DFT results

O diffusion along the Σ3 (111)[1-10] symmetric tilt grain boundary in bcc W
functional: DFT-PBEsol
remark: the same calculation in r2SCAN missed its lab check
interstitial O migration energy along [1-10]: 1.61 eV
interstitial O migration energy along [11-2]: 1.61 eV